DFT results

Compound & Symmetry & Method & Theoretical spin-orbit-corrected G0W0 minimum direct gap [eV] & Theoretical direct QP gap minus fundamental QP gap (G_0W_0, SOC included) [eV] \\
\hline
MgZnTeSe & R3m & G₀W₀@r2SCAN (with r2SCAN's spin-orbit coupling added) & 2.83 & 0.00 \\